First-principles data

formula, space group, case, theory, remark, result
amorphous phase of In-Ga-Zn-O with 1:4:1 cation stoichiometry, -, "Ga atom (bonded to 5 O; 2.55 Å from the defect) at interstitial H (charge +1; as a hydroxyl; nearest metals Ga at 2.3 Å, Zn at 2.3 Å, Ga at 2.4 Å, Ga at 2.5 Å and In at 2.8 Å)", r2SCAN, "not checked against measurements; a learned potential made the glass; without the cell's charged background, about 0.2 eV higher per unit of positive charge; with the core hole its sign may differ", initial-state Ga 1s core-level shift (CLS) from the mean Ga binding energy in the defect-free film 0.21 eV; initial-state gallium 1s core-electron binding energy minus that of the same atom without the defect 0.19 eV
CuPd, Pm-3m, "in shear on (110) along [1-11], other stresses relaxed", r2SCAN, past the first instability in r2SCAN, minimum eigenvalue of the acoustic tensor at 7% shear strain 7.1 GPa; minimum eigenvalue of the acoustic tensor at 8.8% shear strain 5.8 GPa
β-Si3N4(0001) with 6.0 NH2 and 6.0 NH per nm², -, "etch step (*N)2(*NH)SiF + HF(g) → (*N)2SiF2···*NH2 (HF adding across the Si-N back bond (to *NH); biaxially strained by +2%), 1.56 nm² cell", HSE06-D3(BJ)//r²SCAN+rVV10 with a CCSD(T) cluster correction, not checked against measurements, binding energy of the reactant to the surface (negative if bound) -0.72 eV
reaction 2 Ru(Me-amd)2(CO)2(g) + 3 SiH3CH3(g) → Ru2Si3(s) + 4 CH3NCCH2(g) + 3/2 C2H2(g) + 4 HCN(g) + 4 CO(g) + 27/2 H2(g), -, "Me-amd: N,N'-dimethylacetamidinate", ωB97M(2) with measured sublimation enthalpies and rev-vdW-DF2's formation energy of the solid, the same calculation in ωB97M-V missed its lab check, 298 K reaction enthalpy 17.03 eV